DFT results

Ba2Co2O5 [Ima2] by r2SCAN+U -> enthalpy of formation -2.00 eV atom⁻¹